Compound	Symmetry	Method	Colour CIELAB (L*)	Colour CIELAB (a*)	Colour CIELAB (b*)	Colour CIELAB (C*)
Mg3 Pd5	Cmmm	DFT (r2SCAN)	83	0.00	5	5
Ir1 La6 P2 Se3	C2/m	r²SCAN+rVV10	61	-6	-6	9